Simulation summary

As$_4$Be$_2$GeSi [I-4, no. 82]; SCAN0; computed energy gap 2.04 eV
CoGa$_2$Ru(110) surface [Fm-3m, no. 225], 4.1 Å thick film; PBEsol+DMFT; computed energy gap 0.00 eV